Calculations on ordered Si0.5Ge0.5O2 (No. 14) ((001) in-plane biaxial strain of +2.25%, no out-of-plane cell relaxation) with DFT (PBE) yield a reciprocal of the direction-averaged inverse hole effective mass of 1.402 mₑ, a total energy per atom referenced to zero strain of 12.82 meV atom⁻¹ and a half-trace of the in-plane stress tensor (compression negative) of 10.17 GPa. Calculations on LaSi2NbO8 (No. 119) (+2.4% equibiaxial strain in (100)) with DFT-LDA (remark: doubtful) yield a reciprocal of the direction-averaged inverse hole effective mass of 1.112 mₑ. Calculations on ordered AlSb0.75P0.25 (No. 215) (ε = +3% along [111], all other strain components zero) with DFT (PBEsol) yield a reciprocal of the direction-averaged inverse hole effective mass of 0.182 mₑ, a total energy per atom referenced to zero strain of 8.237 meV atom⁻¹ and an axial stress under uniaxial loading (tensile positive) of 3.267 GPa. With DFT (PBE), we obtain for ordered Sc0.75In0.25N (No. 12) (+1.5% [001] uniaxial strain) a reciprocal of the direction-averaged inverse hole effective mass of 0.485 mₑ, a total energy per atom referenced to zero strain of 2.771 meV atom⁻¹ and an axial stress under uniaxial loading (tensile positive) of 4.978 GPa. With SCAN, we obtain for ordered Sc0.5Al0.5N (No. 123) (+1.5% shear deformation between [100] and [001]) a reciprocal of the direction-averaged inverse hole effective mass of 0.345 mₑ, a total energy per atom referenced to zero strain of 1.577 meV atom⁻¹ and a τ of 3.372 GPa. With DFT (PBEsol), we obtain for NbTaLi2O6 (No. 148) (at 6 GPa) a reciprocal of the direction-averaged inverse hole effective mass of 1.596 mₑ. Calculations on SnGeSb4Se8 (No. 1) with GLLB-SC yield a reciprocal of the direction-averaged inverse hole effective mass of 0.203 mₑ. Calculations on Ag2PbO2 (C2/c) with DFT (PBE) (remark: doubtful) yield a reciprocal of the direction-averaged inverse hole effective mass of 1.026 mₑ. With GLLB-SC, we obtain for Ge4SSeTe2 (Pm) (+1.12% shear strain between [100] and [010]) a reciprocal of the direction-averaged inverse hole effective mass of 0.207 mₑ. With DFT (PBEsol), we obtain for TiSiC2 (No. 8) (remark: doubtful) a reciprocal of the direction-averaged inverse hole effective mass of 2.515 mₑ. With PBE+D3, we obtain for GeSiN2O (Cm) (-1% uniaxial strain along [100]) (remark: doubtful) a reciprocal of the direction-averaged inverse hole effective mass of 2.874 mₑ. Calculations on a freestanding sheet of GaTe with DFT (PBE) yield a reciprocal of the direction-averaged inverse hole effective mass of 0.337 mₑ. Calculations on Hf2Zr2S3Se5 (P3m1) (+3% biaxial strain in the (0001) plane) with PBE+D3(BJ) yield a reciprocal of the direction-averaged inverse hole effective mass of 0.533 mₑ, a total energy per atom referenced to zero strain of 17.82 meV atom⁻¹ and a half-trace of the in-plane stress tensor (compression negative) of 3.947 GPa. Calculations on fluorite MgF2 (-1% [110] uniaxial strain) with vdW-DF-cx (remark: doubtful) yield a reciprocal of the direction-averaged inverse hole effective mass of 2.071 mₑ. With revPBE, we obtain for CuAgBr2 (No. 160) (+0.75% [0001] uniaxial strain) a reciprocal of the direction-averaged inverse hole effective mass of 0.924 mₑ, a total energy per atom referenced to zero strain of 0.152 meV atom⁻¹ and an axial stress under uniaxial loading (tensile positive) of 0.226 GPa. With PBE+D3, we obtain for SnGe2SiO8 (No. 71) (+4.5% [001] uniaxial strain) a reciprocal of the direction-averaged inverse hole effective mass of 1.497 mₑ. Calculations on matlockite-type BaFCl (No. 129) with r2SCAN+D4 yield a reciprocal of the direction-averaged inverse hole effective mass of 1.577 mₑ. Calculations on AlZnScO4 (No. 160) with SCAN (remark: doubtful) yield a reciprocal of the direction-averaged inverse hole effective mass of 1.780 mₑ. With PBE+D3(BJ), we obtain for ScB5N6 (No. 155) (remark: doubtful) a reciprocal of the direction-averaged inverse hole effective mass of 2.674 mₑ. With DFT-LDA, we obtain for a sheet of InS (+0.5% biaxial strain in its plane) a reciprocal of the direction-averaged inverse hole effective mass of 0.521 mₑ, a total energy per atom referenced to zero strain of 0.257 meV atom⁻¹ and an avg. in-plane σ_2D (tension > 0) of 0.199 N/m. Calculations on cubic TiPbO3 with mBJ yield a reciprocal of the direction-averaged inverse hole effective mass of 0.518 mₑ. With DFT (PBEsol), we obtain for La4O3S3 (No. 10) (at 1.5 GPa) (remark: doubtful) a reciprocal of the direction-averaged inverse hole effective mass of 0.622 mₑ. Calculations on ordered Si0.25Ge0.75O2 (No. 71) ((001) in-plane biaxial strain of -3%, no out-of-plane cell relaxation) with PBEsol+D3 yield a reciprocal of the direction-averaged inverse hole effective mass of 1.260 mₑ, a total energy per atom referenced to zero strain of 40.52 meV atom⁻¹ and a half-trace of the in-plane stress tensor (compression negative) of -25.62 GPa. Calculations on α-quartz GeO2 (-1% equibiaxial strain in (10-10)) with DFT (PBE) (remark: doubtful) yield a reciprocal of the direction-averaged inverse hole effective mass of 4.553 mₑ. With DFT (PBE), we obtain for B12PbSn (No. 123) (remark: doubtful) a reciprocal of the direction-averaged inverse hole effective mass of 0.415 mₑ. Calculations on PbS2O5 (No. 14) ((001) in-plane biaxial strain of +3%, no out-of-plane cell relaxation) with TPSS yield a reciprocal of the direction-averaged inverse hole effective mass of 1.757 mₑ. Calculations on ThNiSn (F-43m) with DFT (r2SCAN) yield a reciprocal of the direction-averaged inverse hole effective mass of 0.358 mₑ. With LAK, we obtain for Zr2PbBaO6 (No. 25) (+3% equibiaxial strain in (001)) (remark: doubtful) a reciprocal of the direction-averaged inverse hole effective mass of 1.739 mₑ. Calculations on TiGeO4 (No. 47) (-1% [100] uniaxial strain) with PW91 yield a reciprocal of the direction-averaged inverse hole effective mass of 1.867 mₑ. With LAK, we obtain for In3AlPAs3 (No. 6) (at 6 GPa) a reciprocal of the direction-averaged inverse hole effective mass of 0.218 mₑ. Calculations on NaLiS2 (P-6m2) with PBEsol+D3(BJ) yield a reciprocal of the direction-averaged inverse hole effective mass of 1.163 mₑ and an energy difference ΔE with respect to the P63/mmc ordered configuration of 27.18 meV atom⁻¹. With DFT (PBEsol), we obtain for Cs4SnS4 (P-43m) (remark: doubtful) a reciprocal of the direction-averaged inverse hole effective mass of 2.470 mₑ.